Calculated properties

We ran ωB97M(2)//PBE0-D3(BJ) on the gas-phase reaction Bi(OH)2 → Bi(OH) + OH (remark: not checked against measurements) and found that its bond dissociation enthalpy (BDE) at 298 K is 264.6 kJ/mol.

We ran DFT-HSE06 on O_i in a-In-Ga-Zn-O (In:Ga:Zn = 1:4:1) (at a site where it rests at charge 0 as a peroxide ion, with O bonded to Ga at 1.91 Å, Zn at 1.94 Å, and O bonded to Ga at 1.86 Å, In at 2.26 Å) (remark: a learned potential made the glass; not checked against measurements, and a related check on crystals missed; the RPA puts such levels lower in energy; one site in one model; includes a lasting rearrangement of the glass) and found that its transition level (0/-2) below Ec is 1.24 eV.

When InP (F-43m) with S on 3.12% of the P sites (6.1×10²⁰ cm⁻³) (periodic array of neutral dopants, at the undoped r2SCAN+rVV10 lattice, no spin-orbit coupling) is calculated with DFT-r2SCAN (remark: not checked against measurements), the ratio of free-electron concentration to dopant concentration is 1.

When Si_N in GaN (defect charge of -1) is calculated with DFT-r2SCAN, the Ga Bader charge averaged over 4 atoms located 2.2 Å from the center of the defect is 1.09 e, the Bader charge on a single Ga atom at 3.2 Å from the defect centre is 1.62 e and the N Bader charge averaged over 11 atoms located 3.3 Å from the center of the defect is -1.61 e.

When a single gas-phase pair of neutral Cl and Bi atoms (most stable electronic state found) is calculated with scalar-relativistic r2SCAN, the ε_HOMO(R = 0.7 Å) is -3.53 eV, the ε_HOMO(R = 0.8 Å) is -3.47 eV, the ε_HOMO(R = 0.9 Å) is -3.51 eV, the ε_HOMO(R = 1 Å) is -3.61 eV, the ε_HOMO(R = 1.1 Å) is -3.73 eV and the ε_HOMO(R = 1.2 Å) is -3.83 eV.

When Pd at the coincidence interface of Cu(111) with Ru(0001) (one solute atom per 0.72 nm², matched at 13:12 surface cells, rotated by 16.1°, Ru strained by -2.7% and -2.7%) is calculated with RPBE (remark: the same calculation in r2SCAN missed its lab check; an idealized interface, with no sites tried inside the Ru; the conductor would break within itself first), the solute-induced change in the work of separation per solute atom in the Rice-Wang model, solute on the Cu side after fracture (negative = embrittling) is -0.12 eV.

When the reaction Ir(CH3C(O)CHC(CH2)O)(acac)* → Ir(acac)* + CH3C(O)CHC(CH2)O* on Si-terminated IrSi(011) (axes b < a < c) (acac: acetylacetonate) is calculated with harmonic transition-state theory on rev-vdW-DF2 (remark: this method missed its lab check on barriers; the barrier may be too low, as DFT didn't follow the whole path; the barrier may be far too high, as the path may not begin at the reactant's lowest pose), the log10(k1/s⁻¹), forward step, T = 200 °C is 3.6, the log10(k1/s⁻¹), forward step, T = 300 °C is 5.6, the log10(k1/s⁻¹), forward step, T = 400 °C is 7.0 and the log10(k_rev/s⁻¹) at 300 °C, per site at unit coverages is -0.3.

We ran HSE06 on r2SCAN geometries on an O atom (bonded to 1 In and 2 Ga; 2.97 Å from the defect) at an O vacancy holding two H (charge +2; as one H on metal and a hydroxyl; the missing O was bonded to 1 In, 2 Ga and 1 Zn; nearest metals Ga at 1.7 Å, Ga at 2.2 Å, In at 2.4 Å, Zn at 2.5 Å and Zn at 3.6 Å) in amorphous In-Ga-Zn oxide (In:Ga:Zn = 1:2:1) (remark: such values missed their lab check; a learned potential made the glass) and found that its ¹⁷O quadrupole coupling constant (C_Q) is 6.37 MHz.